| compound | space group | system | method | result |
|---|---|---|---|---|
| Ni<sub>4</sub>Cu<sub>5</sub>Sn<sub>3</sub> | P3m1, no. 156 | ε<sub>biax</sub> = +0.5% in the (11-20) plane | r2SCAN meta-GGA | lattice constant a 4.233 Å; lattice constant c 10.38 Å; density 9.408 g/cm³; mean distance to the nearest neighbour 2.561 Å; shortest distance from Cu to its first shell of neighbours 2.541 Å; longest distance from Cu to its first shell of neighbours 2.972 Å |
| PbLiSeF | P4/nmm, no. 129 | - | r2SCAN meta-GGA | formation energy -1.65 eV per atom |